Calculated properties

HSE predicts that a slab cut parallel to the (100) plane of CaPd2Sn (about 8 Å thick (on the ordered crystal's own axes), with Pb for the outermost Sn) has a calculated band gap of 0.00 eV.
r2SCAN+rVV10 predicts that Ba2NiCu (R3m) has a calculated band gap of 0.00 eV.
HSE06+D3(BJ) predicts that a sheet of SbSeO (C2) (2 layers) has a calculated band gap of 2.20 eV.
HSE gives a slab cut parallel to the (10-10) plane of ScZr8 (about 7 Å thick ({11-20} on the underlying hexagonal axes), with Ti for the outermost Zr) a calculated band gap of 0.00 eV.
HSE gives Cs2LiIrBr6 (P-3m1) a calculated band gap of 3.21 eV.
HSE12s gives Mg5Ag4Cu (P4/mmm) a calculated band gap of 0.00 eV.
HSE predicts that the (100) Na2HgSnSe4 surface (I-4) (13.5 Å film) has a calculated band gap of 2.24 eV.
GGA-PBEsol predicts that the (110) Ba3Pd2Ge4 surface (C2/m) (11.9 Å film) has a calculated band gap of 0.00 eV.